DFT results

r²SCAN, of the electrons alone, at long wavelengths gives NaOH·H2O in Pna21, No. 33 an index of refraction (n) of 1.487 and a birefringence δ of 0.045.